When Pd2AuAgSn4 (No. 164) is calculated with MACE-MPA-0 (machine-learned potential), the bulk modulus B0 is 73 GPa.